Computed values

Calculations on gamma-zinc orthophosphate in P21/c (temperature: 200) with Boltzmann equation in r²SCAN yield a BTE-calculated mean phonon thermal conductivity κ_ph at 200 K using the r²SCAN functional of 1.85 W m-1 K-1, a lowest directional κ_L at 200 K (r2SCAN, phonon BTE) of 1.24 W m-1 K-1, a highest-to-lowest directional ratio of lattice thermal conductivity κ_l at 200 K obtained by solving the BTE with r2SCAN force constants of 1.92, a ⟨Γ/ω⟩ (phonon BTE, r2SCAN, 200 K) of 3.29 % and a fraction of the phonon thermal conductivity carried by interband tunneling at 200 K (r2SCAN BTE) of 17.87 %.